formula; case; theory; remark; solute segregation energy from the preferred site in bulk copper (negative for binding) [eV]
H diffusion along the Σ17 (410)[001] symmetric tilt grain boundary in fcc Cu; -; PBEsol; the same calculation in r2SCAN missed its lab check; -0.26
In diffusion along the coincidence interface of Cu(111) with Ti-terminated TiN(111); matched at 4:3 surface cells, rotated by 30°, TiN strained by -2.4% and -2.4%; RPBE; "the same calculation in r2SCAN missed its lab check; an idealized interface; may depend on the cell's width"; -0.22